Compound & Symmetry & Functional & net spin moment [μB per atom] \\
\hline
Li$_{7}$NbO$_{6}$ & #146 & DFT-r2SCAN & 0.0 \\